{"formula": "alpha-Al2O3", "case": "Ca_{Al}–Ge_{Al} center, defect charge +1, electron spin 1/2, point symmetry ~C1", "xc": "HSE", "combined contribution of all aluminum atoms to the net spin magnetisation [electrons]": -0.02, "combined contribution of all calcium atoms to the net spin magnetisation [electrons]": 0.01, "combined contribution of all germanium atoms to the net spin magnetisation [electrons]": 0.00, "combined contribution of all oxygen atoms to the net spin magnetisation [electrons]": 1.00}